formula, system, theory, remark, "segregation energy at the most stable site, relative to an interstitial site in bulk TiSi2 (negative = favourable) [eV]"
interstitial N atom at the (101) twin interface of TiSi2 (C54), "one impurity atom per 0.80 nm², a being the shortest cell edge and c the longest", DFT-r2SCAN, not checked against measurements, -0.46